α-cristobalite SiO2(101) with 4.9 Q³ silanols/nm², C atom (in C12H15HfO; bonded to 3 C and Hf; one of 2 alike) of the adsorbed product of the step O-Hf(MeCp)2(OMe)* + H2O + H2O → O-Hf(MeCp)2(OH)* + MeOH + H2O (earlier: Hf(MeCp)2Me(OMe) binds at O-H and loses Me as CH4), coverage 0.61 per nm²; r²SCAN ΔSCF on r²SCAN+rVV10 geometries (remark: its lab check passed, but had no case like this; the product may have lower forms); C 1s XPS peak position on a binding-energy scale zeroed at the adsorbate-free surface's vacuum level and calibrated with one measured line 290.51 eV